Computed values

Calculations on Ti3SiC (Cmcm) with HISS yield a density of states within about 0.4 eV of the Fermi level of 0.425 states/eV per atom. With N12, we obtain for a substitutional Pt impurity at the Au site (Pt_{Au}) (10-fold site) in Au2Cu2Sn (I4mm) (1 in 10) a density of states within about 0.4 eV of the Fermi level of 0.313 states/eV per atom. With PBEsol, we obtain for YFePdSi2 (I-4m2) a density of states within about 0.4 eV of the Fermi level of 0.606 states/eV per atom. With optPBE-vdW, we obtain for Mg3RhIn3 (P63/mmc) a density of states within about 0.4 eV of the Fermi level of 0.400 states/eV per atom. Calculations on In substituting for Sn in SnTe3 (P4/mmm) (1 in 8) with PBEsol yield a density of states within about 0.4 eV of the Fermi level of 0.501 states/eV per atom. Calculations on a neutral vacant Ir site (Va_{Ir}) in IrNi3Si4 (R3) (32-atom cell) with r2SCAN yield a density of states within about 0.4 eV of the Fermi level of 0.330 states/eV per atom. Calculations on SrY2Sn9 (P4/mmm) with PBEsol yield a density of states within about 0.4 eV of the Fermi level of 0.471 states/eV per atom. Calculations on SrPt2Cd4 (P42/mnm) with HISS yield a density of states within about 0.4 eV of the Fermi level of 0.298 states/eV per atom. With rMS-RPBEl, we obtain for Ba3Pd3Cu (C2/m) a density of states within about 0.4 eV of the Fermi level of 0.378 states/eV per atom. Calculations on LaIrAuAl5 (Imm2) with OFR2 yield a density of states within about 0.4 eV of the Fermi level of 0.327 states/eV per atom. Calculations on Co3Pd2CuSe8 (R3m) with vdW-DF-cx yield a density of states within about 0.4 eV of the Fermi level of 0.534 states/eV per atom. With PBEsol, we obtain for a substitutional Hf impurity at the Cu site (Hf_{Cu}) in Pt7Cu (Fm-3m) (1 in 4) (remark: doubtful) a density of states within about 0.4 eV of the Fermi level of 1.057 states/eV per atom.